HSE06 run on K2TeBr4I2 (space group C2/m) finished: cell parameter a = 13.68 angstrom, unit-cell edge length b = 7.798 angstrom, unit cell dimension c = 8.021 angstrom, density ρ = 3.643 g/cm^3, average nearest-neighbor distance = 2.920 angstrom, K–neighbour distance averaged over the 5 closest atoms = 3.480 angstrom
r²SCAN+D4 run on ordered Mg0.4Cd0.6S0.6Se0.4 (space group Cm), P_S (next to 1 Cd and 3 Mg), sublattice concentration 1/9 finished: total spin moment per cell = 1 μ_B, maximum spin magnetic moment on a single atom = 0.450 μ_B
r2SCAN run on CsSbSn (space group C2/m) finished: volume per atom = 42.0 Å3/atom
PBEsol run on Sc5Si3 (space group P6_3/mcm), Mg_Sc (15-fold site), sublattice concentration 1/20 finished: DOS within ~0.4 eV of EF = 0.680 states/eV per atom
SG4 run on Ca2Ga2LaZn2(11-20) (space group R-3m), d_slab = 11.1 Å (remark: doubtful: the cells may differ in a second way, such as a distortion that only some of them made, so their differences needn't come from the stated change) finished: DOS within ~0.2 eV of EF = 0.711 states/eV per atom
HSE06 run on N5TaW4 (space group P-6m2) (remark: doubtful: the cell's symmetry or starting geometry may have kept it from a lower structure) finished: DOS within ~0.4 eV of EF = 0.362 states/eV per atom
PBEsol run on InNb2O8Sb (space group C2) finished: hole conductivity effective mass (directional harmonic mean) = 1.181 m_0
PBEsol run on Cd7Se6Te (space group R3m), Ag substituting for Cd (site 5 of 7), 1 in 21 (remark: doubtful: it includes the strain energy of another functional's geometry) finished: substitutional energy = 1.74 eV